Formula & Symmetry & Case & Theory & Remark & Result \\
\hline
wurtzite ZnO & P63mc & Mg on Zn's site, charge 0, C3v symmetry, local vibrational mode: the 2nd highest of 2, in a phonon gap & DFT-r2SCAN & - & fraction of the mode's kinetic energy localized on the defect's Mg atom 0.37; fractional contribution to the kinetic energy of the mode from one oxygen atom located 1.97 Å from the defect magnesium 0.12; fractional contribution of a nearby zinc atom to the kinetic energy of the mode (greater of 2 such contributions) 0.09; squared amplitude of the normalized mass-weighted eigenvector on a nearby Zn atom (smaller value of 2 such atoms) 0.09; angle between the c axis and the displacement of the defect Mg atom 1 deg \\
wurtzite GaN & P63mc & Fe on Ga's site next to interstitial H, charge 0, Cs symmetry, local vibrational mode: the 4th highest of 4, mostly of atoms other than the defect's H, in a phonon gap & DFT-r2SCAN & - & fractional contribution to the kinetic energy of the mode from one nitrogen atom located 1.03 Å from the defect hydrogen 0.74; fraction of the mode's kinetic energy localized on the defect's H atom 0.04; kinetic energy distribution (KED) fraction for one iron atom 1.85 Å from the defect's hydrogen 0.03 \\
2H-WSe2 & P6_3/mmc, No. 194 & vacancy-phosphorus pair (V_Se–P_Se), 2H polytype, at the measured lattice, charge 0, C3v symmetry, local vibrational mode: the highest of 2 & DFT-r2SCAN & - & fraction of the mode's kinetic energy localized on the defect's P atom 0.83; fraction of the mode's kinetic energy on a W atom 2.35 Å from the defect's P atom (largest fraction among 3 such atoms) 0.06; 2nd highest kinetic energy distribution (KED) fraction among the 3 tungsten atoms 2.35 Å from the defect's phosphorus 0.05; fraction of the mode's kinetic energy on a W atom 2.35 Å from the defect's P atom (3rd largest fraction among 3 such atoms) 0.05; angle between the c axis and the displacement of the defect P atom 3 deg \\
2H-AlN & - & interstitial carbon, charge -2, Cs symmetry, local vibrational mode: the highest of 2 & DFT-r2SCAN & - & fraction of the mode's kinetic energy localized on the defect's C atom 0.58; fractional contribution to the kinetic energy of the mode from one nitrogen atom located 1.53 Å from the defect carbon 0.31; fractional contribution to the kinetic energy of the mode from one aluminum atom located 1.80 Å from the defect carbon 0.06; angle between the c axis and the displacement of the defect C atom 63 deg \\
monoclinic HfO2 & P21/c & interstitial H next to interstitial O, charge -1, C1 symmetry, local vibrational mode: the highest of 3, mainly a stretch of O-H & DFT-r2SCAN & - & fraction of the mode's kinetic energy localized on the defect's H atom 0.94; fraction of the mode's kinetic energy localized on the defect's O atom 0.06 \\
4H-SiC & - & hydrogen-vacancy pair (H_i–V_C), 4H polytype, charge +3, C1 but nearly Cs symmetry, local vibrational mode: the only one & DFT-r2SCAN & may lie within the host's longitudinal optical band & fraction of the mode's kinetic energy localized on the defect's H atom 0.65; angle between the c axis and the displacement of the defect H atom 54 deg \\
monoclinic ZrO2 & P21/c & Si on Zr's site next to interstitial H, charge -1, C1 symmetry, local vibrational mode: the highest of 6, mainly a stretch of Si-H & DFT-r2SCAN & - & fraction of the mode's kinetic energy localized on the defect's H atom 0.97; fraction of the mode's kinetic energy localized on the defect's Si atom 0.03 \\
monoclinic InGaZnO4 & P2/m, No. 10 & silicon-aluminum pair (Si_Ga–Al_Ga), Ga and Zn ordered in rows, charge +1, C1 but nearly Cs symmetry, local vibrational mode: the 2nd highest of 6 & DFT-r2SCAN & - & fraction of the mode's kinetic energy localized on the defect's Si atom 0.44; fractional contribution to the mode's kinetic energy from the larger contributor of 2 oxygen atoms 1.66 Å from the defect's silicon 0.26; fractional contribution to the mode's kinetic energy from the smaller contributor of 2 oxygen atoms 1.66 Å from the defect's silicon 0.25 \\
zinc-blende InP & F-43m & Be on In's site next to interstitial H, charge 0, C3v symmetry, local vibrational mode: the 3rd highest of 7 found about its light atoms, a bend or wag of H across its bond to P, 2-fold degenerate & DFT-r2SCAN & further local modes may be missing & fraction of the mode's kinetic energy localized on the defect's H atom 0.80; kinetic energy distribution (KED) fraction for one phosphorus atom 1.42 Å from the defect's hydrogen 0.09; fraction of the mode's kinetic energy localized on the defect's Be atom 0.07 \\
hafnon (HfSiO4) & - & interstitial hydrogen, charge +1, C1 symmetry, local vibrational mode: the 2nd highest of 4, a bend or wag of H across its bond to O & DFT-r2SCAN & - & fraction of the mode's kinetic energy localized on the defect's H atom 0.90; fractional contribution to the kinetic energy of the mode from one oxygen atom located 1.00 Å from the defect hydrogen 0.05; mode KE fraction on one nearby Si 0.02; angle between the c axis and the displacement of the defect H atom 65 deg \\
α-quartz SiO2 & P3221 & C on Si's site next to N on O's site, charge 0, C1 symmetry, local vibrational mode: the 4th highest of 4, in a phonon gap & DFT-r2SCAN & may lie within the host's longitudinal optical band & squared amplitude of the normalized mass-weighted eigenvector on a nearby Si atom (smaller value of 2 such atoms) 0.04; KE(O)/KE(mode) for O at 1.40 Å from defect C (3rd highest ratio of 3 such atoms) 0.02; angle between the c axis and the displacement of the defect C atom 49 deg \\
diamond cubic Si & Fd-3m & Ge on Si's site next to interstitial O, charge 0, C1 but nearly Cs symmetry, local vibrational mode: the highest of 2, an asymmetric Si-O-Si stretch & DFT-r2SCAN & - & fraction of the mode's kinetic energy localized on the defect's O atom 0.80; greater of the fractional contributions to the mode kinetic energy from the 2 Si neighbours 1.61 Å away from the O of the defect 0.10; lower of the kinetic energy distribution (KED) fractions for the 2 silicon atoms 1.61 Å from the defect's oxygen 0.10; displacement angle θ relative to ⟨111⟩ (defect O) 1 deg \\